Calculated properties

Sr2PdAl2 (110) surface (C2/c, No. 15); the study of adsorption in HSE06+D4 (starting from r2SCAN's structures); E_ads(O) from HSE06+D4: -2.43 eV
Nb2AlC MAX phase (P63/mmc), (10-10) surface; the study of adsorption in HSE06+D4 (starting from r2SCAN's structures); E_ads(O) from HSE06+D4: -2.25 eV
AgHg2InTe4 (I-42m), (001) surface; the study of adsorption in HSE06+D4 (starting from r2SCAN+rVV10's structures); E_ads(O) from HSE06+D4: 2.03 eV; E_ads(S) from HSE06+D4: 0.63 eV; ΔE_O* − ΔE_S* at the HSE06-D4 level: 1.397 eV
Cu3SbTe4 (112) surface (I-42m, No. 121); the study of adsorption in HSE06+D4 (starting from r2SCAN+rVV10's structures) (remark: on one of two sides that nearly tie); E_ads(O) from HSE06+D4: 2.18 eV; E_ads(S) from HSE06+D4: 0.72 eV; ΔE_O* − ΔE_S* at the HSE06-D4 level: 1.467 eV
Y3RuGe3 (20-1) surface (C2/m, No. 12); the study of adsorption in HSE06+D4 (starting from r2SCAN's structures); E_ads(O) from HSE06+D4: -1.42 eV
rock-salt TiC (100) surface (Fm-3m, No. 225); the study of adsorption in HSE06+D4 (starting from r2SCAN's structures); E_ads(O) from HSE06+D4: 0.152 eV
ZrNb2C2 (0001) surface (R-3m, No. 166); the study of adsorption in HSE06+D4 (starting from r2SCAN's structures); E_ads(O) from HSE06+D4: -2.442 eV
Ta4CoBe (110) surface (I422, No. 97); the study of adsorption in HSE06+D4 (starting from r2SCAN's structures); E_ads(O) from HSE06+D4: -2.246 eV
Sc2Te3 (010) surface (Fddd, No. 70); the study of adsorption in HSE06+D4 (starting from r2SCAN+rVV10's structures); E_ads(O) from HSE06+D4: 0.47 eV; E_ads(S) from HSE06+D4: -0.49 eV; ΔE_O* − ΔE_S* at the HSE06-D4 level: 0.967 eV
Zr2InN (P63/mmc), (0001) surface; the study of adsorption in HSE06+D4 (starting from r2SCAN's structures); E_ads(O) from HSE06+D4: -3.441 eV
Nb5W3 (001) surface (P4/mmm, No. 123); the study of adsorption in HSE06+D4 (starting from r2SCAN's structures) (remark: on one of two sides that nearly tie); E_ads(O) from HSE06+D4: -2.25 eV; E_ads(N) from HSE06+D4: -3.31 eV; ΔE_N* − ΔE_O* at the HSE06-D4 level: -1.06 eV
stage-1 RbC8 (001) surface; the study of adsorption in HSE06+D4 (starting from r2SCAN's structures); E_ads(O) from HSE06+D4: 1.77 eV